Computed values

At the r2SCAN level, tetragonal hafnium molybdenum germanide Hf2MoGe2 (P4/mbm, #127) shows a formation energy of -0.66 eV per atom.
According to PBEsol, β′-RuTa has a formation energy of -0.29 eV per atom.
According to r2SCAN, orthorhombic intermetallic Sc2MgAl (Cmcm, #63) has a formation energy of -0.29 eV per atom.
At the r2SCAN level, Fe3Ir3Ga2 (P-4m2) shows a formation energy of -0.33 eV per atom.
According to r2SCAN, hexagonal scandium hafnium boride ScHf2B6 (P63/mmc, #194) has a formation energy of -1.03 eV per atom.
At the r²SCAN+rVV10 level, monoclinic cesium potassium yttrium bromide Cs2KYBr6 (C2/c, #15) shows a formation energy of -2.10 eV per atom.
At the r2SCAN level, tetragonal cesium beryllium cobalt selenide Cs2BeCo2Se4 (P42/nnm, #134) shows a formation energy of -0.86 eV per atom.
At the r²SCAN+rVV10 level, orthorhombic silver mercury sulfide Ag2Hg3S4 (Pban, #50) shows a formation energy of -0.12 eV per atom.
At the r2SCAN level, beta-KSiH3 (Pnma, #62) shows a formation energy of -0.18 eV per atom.
At the r²SCAN+U+rVV10 level, quadruple perovskite MnBi2Cs4Cl12 shows a formation energy of -1.79 eV per atom.
At the r2SCAN level, orthorhombic vanadium iridium boride V2IrB2 (Pnnm, #58) shows a formation energy of -0.75 eV per atom.
At the HSEsol level, cubic sodium arsenide Na3As (Fm-3m, #225) shows a formation energy of -0.44 eV per atom. Experimentally, Na3As (P63/mmc) has a formation enthalpy of -217.7 kJ/mol, or -0.5641 eV/atom.
At the PBE level, trigonal cobalt molybdenum nitride CoMo3N4 (P-3m1, #164) shows a formation energy of -0.27 eV per atom.
According to r²SCAN+rVV10, orthorhombic KGeCl3 (P212121, #19) has a formation energy of -1.53 eV per atom.
At the r2SCAN level, orthorhombic zinc scandium indium sulfide ZnScInS4 (Imma, #74) shows a formation energy of -1.32 eV per atom.
At the r²SCAN+U level, tetragonal cesium copper iron oxide Cs2CuFeO4 (I-4, #82) shows a formation energy of -1.36 eV per atom.